## TiNbNi₈Ga₂ (space group No. 2)
PET-OMat-S (machine-learned potential) results
bulk modulus K: 175 GPa